First-principles data

layered hexagonal Al0.75Sc0.25N alloyed with Zn and Ti (8.33% and 8.33% of the cation sublattice, respectively), flat layers imposed (0 GPa, Al28Sc12Ti4Zn4N48 quasirandom supercell, single configuration) was studied in r2SCAN+rVV10, where its V per cation equals 21.76 Å3 and its axial ratio equals 1.259.
Within r2SCAN-D4//ωB97X-D3(BJ), the gas-phase dissociation Se(NH2)(NHtBu) → Se(NH2) + NHtBu (remark: not checked against measurements) is found to have a D_0 of 1.98 eV.
monolayer α-In2Se3-type In2SeTe2 whose planes run Se, In, Te, In, Te from the bottom (optimized from a polar initial structure, lower metal tetrahedrally and upper metal octahedrally coordinated) was studied in DFT (r2SCAN) (remark: not checked against measurements), where its cell parameter a equals 4.241 Å.
The band of the symmetric stretch of H bonded to Mo and Si (mixed with the antisymmetric stretch of H bonded to Mo and Si; 2 modes per cell) at the reacting site before the step Cl* + SiH3* → SiH3Cl (earlier: SiH3Cl dissociates at its bond to Cl) on pristine Mo(110) slab (cell area 1.1 nm²) was studied in r2SCAN+rVV10, where its weight of the assigned motion in the band equals 67 %.
The etch reaction LaF3(s) + 2 CF3COOH(g) → LaF(CF3COO)2(g) + 2 HF(g) of bulk LaF3 in P-3c1 was studied in rev-vdW-DF2//r2SCAN+rVV10 (remark: only r2SCAN+rVV10 has a lab check's verdict), where its total reaction energy per atom removed equals 3.65 eV.
the intermediate (INT) along the aqueous-phase pathway for Ge–Si bond breaking by the OH⁻ anion in the GeH2(SiH3)-SiH3 cluster model of SiGe (2 further explicit waters, etchant at 1 mol/L, direct path with no adduct; at this point: with the bond broken and a new group on the center) was studied in ωB97M-V/SMD//B3LYP-D4, where its partial charge on the central Ge from IAO population analysis equals 0.64 e, its net atomic charge of the leaving Si from IAO population analysis equals -0.29 e and its Wiberg bond index (WBI) for the new Ge-O bond equals 0.73.
Al diffusing by the vacancy mechanism in Pd2Si in P-62m (occupying the Pd lattice site, associated with a missing Pd atom) was studied in RPBE on r2SCAN geometries (remark: the same calculation in r2SCAN missed its lab check), where its extrinsic diffusion activation energy (fixed vacancy concentration) equals 0.85 eV.
Hf0.25Zr0.75O2:Mg (Pca2₁, 6.25% cation-site substitution, 3.12% of O sites vacant for charge balance) (zero external stress, one Zr23Hf7Mg2O62 SQS supercell, one domain, index 1 for the long axis and 3 for the polar axis, pointing along P relative to fluorite) was studied in DFT (LDA) (remark: not checked against measurements), where its elastic stiffness coefficient c44 (Voigt notation) equals 71 GPa, its elastic stiffness coefficient c55 (Voigt notation) equals 76 GPa and its elastic stiffness coefficient c66 (Voigt notation) equals 101 GPa.
Within LAK with a full core hole on r2SCAN geometries, an O atom (neighbours Ga at 1.85 Å (which has 5 O), Ga at 1.97 Å (5 O), Zn at 2.00 Å (5 O)) in amorphous oxide of Ga and Zn in the atomic ratio 1:1 (melt-quench model no. 5, without defects, 1 eV smearing, energy calibration from the experimental ZnO peak position) (remark: such values missed their lab check; a learned potential made the glass) is found to have a photon energy at which the O K-edge absorption cross section first reaches 0.25 Mb of 531.65 eV, an E_centroid (O K-edge XAS, 528–548 eV) of 538.88 eV, an E_peak (O K-edge XAS, peak 1 of 3) of 534.0 eV, an O K-edge absorption peak energy (2nd of 3 peaks) of 538.9 eV and an E_peak (O K-edge absorption, peak 3 of 3) of 546.1 eV.
the reaction Cu(hfac)* → Cu(CF3C(O)CC(CF3)O)* + H* on Al/Cu-terminated η2-CuAl(001) (axes b < c < a) (hfac: hexafluoroacetylacetonate) was studied in RPBE//rev-vdW-DF2 (remark: the barrier may be too low, as DFT didn't follow the whole path; a much lower path may exist), where its intrinsic activation energy of the surface step, from the adsorbed reactant equals 1.45 eV.
A Zn atom (bonded to 4 O; 3.52 Å from the defect) at an O vacancy holding one H (charge -1; as H on metal; the missing O was bonded to 2 In and 2 Zn; nearest metals In at 1.9 Å, Zn at 2.1 Å, Zn at 2.1 Å, In at 2.2 Å and Zn at 3.5 Å) in amorphous oxide of In and Zn in the atomic ratio 1:2 was studied in DFT (r2SCAN) (remark: such values missed their lab check; a learned potential made the glass; it may ionize in a larger cell; metals trap two of the electrons, and in HSE06 such forms are almost never as stable as charge +1; the sign means little, as η is near 1), where its C_Q(⁶⁷Zn) equals 19.6 MHz and its η_Q equals 0.95.
a free-standing α-Al2O3(10-10) slab (corundum, R-3c) with 12 cation layers (2 oxygen per 62 Å² of each face exchanged for 2 fluorine apiece, indices for lattice parameters 4.8, 4.8 and 13.0 Å) was studied in r2SCAN on r2SCAN+rVV10 geometries (remark: not checked against measurements), where its absolute vacuum-level difference between the two surfaces equals 0.00 eV.